Computed values

Zr3N2O3 in Cmcm, -1% uniaxial strain along [001] by PBEsol → V/N 14 Å3/atom
YTaO4 in #115 by PBE (remark: doubtful) → electron effective mass m* 0.70 m₀
NbMoS4 in P-6m2, +1% uniaxial strain along [11-20] by PBE+D3(BJ) → V/N 18 Å3/atom
VOBr, freestanding sheet, biaxial strain ε∥ = +0.75% by r2SCAN → maximum local spin moment 1.885 μ_B